With r2SCAN, we obtain for the (110) surface plane of fluorite-type PtGa2 (top layer half a layer of PtGa2, then PtGa2) an outward displacement of the outermost Pt atoms relative to the slab centre of -0.13 angstrom and an outward displacement of the outermost Ga atoms relative to the slab centre of -0.12 angstrom.

Calculations on the (10-10) surface of SrMg5P4 [P-3m1] (ending in half a plane of Mg2P2 over half a plane of Mg2P2 and SrMg) with r2SCAN yield an outward displacement of the outermost Mg atoms relative to the slab centre of -0.42 angstrom and an outward displacement of the outermost P atoms relative to the slab centre of -0.46 angstrom.

With r2SCAN, we obtain for the (0001) surface of Mg3Cu2Zn2P4 [P-3m1] (ending in Zn over P) an outward displacement of the outermost Zn atoms relative to the slab centre of -0.27 angstrom.

Calculations on the (0001) surface plane of In2HfF6 [No. 164] (top layer In, then 3 F) with r2SCAN+rVV10 yield an outward displacement of the outermost In atoms relative to the slab centre of 0.00 angstrom.

With r2SCAN, we obtain for the (101) surface plane of marcasite-type ruthenium ditelluride [No. 58] (top layer Te, then Ru) an outward displacement of the outermost Te atoms relative to the slab centre of -0.09 angstrom.

Calculations on the (100) surface plane of ordered Hf0.5Zr0.5Se2 [No. 12] (top layer 2 Se, then HfZr) with r2SCAN+rVV10 yield an outward displacement of the outermost Se atoms relative to the slab centre of 0.01 angstrom.

Calculations on the (011) surface plane of BaUTiO6 [No. 14] (top layer O, then O and Ba) with r2SCAN yield an outward displacement of the outermost O atoms relative to the slab centre of -0.06 angstrom.

Calculations on the (01-12) surface plane of La2MnIr3 [No. 166] (top layer half a layer of MnIr, then La) with r2SCAN yield an outward displacement of the outermost Ir atoms relative to the slab centre of -0.37 angstrom and an outward displacement of the outermost Mn atoms relative to the slab centre of -0.06 angstrom.

Calculations on the (10-1) surface plane of Ti3CO3 [No. 11] (top layer O, then O and 3 Ti) with r2SCAN yield an outward displacement of the outermost O atoms relative to the slab centre of -0.15 angstrom.

With r2SCAN, we obtain for the (010) surface of Ca7NbSi2N9 [P21/m] (ending in Ca over 2 Ca) an outward displacement of the outermost Ca atoms relative to the slab centre of -0.27 angstrom.

Calculations on the (110) surface of L12 Pt3In [Pm-3m] (ending in half a plane of Pt over PtIn) with r2SCAN yield an outward displacement of the outermost Pt atoms relative to the slab centre of -0.33 angstrom.

Calculations on the (100) surface plane of orthorhombic stannous selenide [No. 62] (top layer Sn, then Se) with r2SCAN+rVV10 yield an outward displacement of the outermost Sn atoms relative to the slab centre of -0.04 angstrom.

With r2SCAN+rVV10, we obtain for the (11-1) surface plane of LaCuTeSe [No. 14] (top layer Te, then Cu) an outward displacement of the outermost Te atoms relative to the slab centre of 0.08 angstrom.

With r2SCAN+rVV10, we obtain for the (001) surface plane of C7H14AgF3O3S4Si [No. 4] (top layer H, then half a layer of H, H, C and 2 H) an outward displacement of the outermost H atoms relative to the slab centre of 0.01 angstrom.

With r2SCAN+rVV10, we obtain for the (010) surface plane of orthorhombic platinum dibismuthide (top layer Bi, then Pt) an outward displacement of the outermost Bi atoms relative to the slab centre of -0.19 angstrom.

Calculations on the (001) surface plane of lanthanum(III) phosphate [No. 14] (top layer O, then 2 O) with r2SCAN yield an outward displacement of the outermost O atoms relative to the slab centre of -0.05 angstrom.

With r2SCAN, we obtain for the (010) surface plane of CaCuSn3 [No. 65] (top layer 2 Sn, then Cu) an outward displacement of the outermost Sn atoms relative to the slab centre of 0.24 angstrom.

Calculations on the (010) surface plane of zinc metaborate [No. 15] (top layer Zn, then 2 O) with r2SCAN yield an outward displacement of the outermost Zn atoms relative to the slab centre of -0.32 angstrom.

Calculations on the (010) surface plane of MnCrF4 [No. 14] (top layer F, then F and MnCr) with r2SCAN+U yield an outward displacement of the outermost F atoms relative to the slab centre of -0.06 angstrom.

With r2SCAN+rVV10, we obtain for the (11-20) surface plane of Ba3AgUS6 [No. 167] (top layer 2 Ba, then 2 S) an outward displacement of the outermost Ba atoms relative to the slab centre of -0.29 angstrom.

Calculations on the (101) surface plane of Nb4CoSi [No. 124] (top layer 2 Nb, then CoSi) with r2SCAN yield an outward displacement of the outermost Nb atoms relative to the slab centre of -0.19 angstrom.

Calculations on the (100) surface plane of BaAu2Sn2 [No. 129] (top layer BaAu2Sn2, then BaAu2Sn2) with r2SCAN yield an outward displacement of the outermost Ba atoms relative to the slab centre of -0.07 angstrom and an outward displacement of the outermost Au atoms relative to the slab centre of -0.19 angstrom.

With r2SCAN, we obtain for the (100) surface plane of Tl2AlF5 [No. 63] (top layer half a layer of Tl, then F) an outward displacement of the outermost Tl atoms relative to the slab centre of -0.11 angstrom.

With r2SCAN, we obtain for the (010) surface of Gd2Cu(SO4)2(TeO3)2 [P-1] (ending in O over O and GdSO2Te) an outward displacement of the outermost O atoms relative to the slab centre of -0.17 angstrom.

Calculations on the (001) surface plane of Ba3Ti4O9 [No. 5] (top layer Ti, then 3 O) with r2SCAN+U yield an outward displacement of the outermost Ti atoms relative to the slab centre of -0.57 angstrom.

Calculations on the (100) surface plane of Tl2HgSnSe4 [No. 121] (top layer 2 Se, then Tl2HgSn) with r2SCAN+rVV10 yield an outward displacement of the outermost Se atoms relative to the slab centre of -0.02 angstrom.

Calculations on the (001) surface plane of Fe(BF4)F [No. 15] (top layer half a layer of Fe, then F) with r2SCAN+U yield an outward displacement of the outermost Fe atoms relative to the slab centre of -1.41 angstrom.

Calculations on the (110) surface plane of BaMn4O8 [No. 87] (top layer half a layer of O, then half a layer of Ba, half a layer of O and Mn) with r2SCAN yield an outward displacement of the outermost O atoms relative to the slab centre of -0.25 angstrom.

Calculations on the (10-11) surface plane of LiSr3RuO6 [No. 167] (top layer half a layer of LiSr, then O) with r2SCAN yield an outward displacement of the outermost Sr atoms relative to the slab centre of -0.03 angstrom and an outward displacement of the outermost Li atoms relative to the slab centre of -0.41 angstrom.

Calculations on the (010) surface of Sr2YInS5 [Cmc21] (ending in S over In) with r2SCAN yield an outward displacement of the outermost S atoms relative to the slab centre of -0.07 angstrom.

Calculations on the (011) surface plane of CoBi3 [No. 14] (top layer Bi, then Bi and Bi) with r2SCAN+rVV10 yield an outward displacement of the outermost Bi atoms relative to the slab centre of -0.02 angstrom.

With r2SCAN, we obtain for the (011) surface of Ba2P2O7 [Pnma] (ending in half a plane of Ba over O) an outward displacement of the outermost Ba atoms relative to the slab centre of -0.40 angstrom.